First-principles data

* 2×1-reconstructed Si(001) with unrebonded SB steps, otherwise H-terminated, reaction GeCl2(g) → GeCl2* (addition to dangling bonds; the Ge atom bridges the two sites) at two neighbouring atoms of a step's edge (bare Si and bare Si), cell cross-section 4.73 nm² parallel to the surface: r2SCAN+rVV10 Ge–Si bond distance in the final state (FS) for the shorter of the two new bonds 2.55 angstrom, d(Ge–Si) in the product (longer of the two new bonds) 2.55 angstrom